Simulation summary

α-cristobalite SiO2(101) with 4.9 single silanols per nm², band of the antisymmetric O-C stretch of CH bonded to two O (one mode per cell) at the reacting site after the step O-HfCl3* + HCOOH → O-HfCl2(O2CH)* + HCl (earlier: HfCl4 binds at O-H and loses Cl as HCl), 1.6 nm² cell | r²SCAN+rVV10 (remark: such values missed their lab check in r2SCAN+rVV10; the product may have lower forms) | harmonic frequency ω: 1586 cm-1 | vibrational wavenumber in the harmonic approximation with hydrogen exchanged for deuterium: 1565 cm-1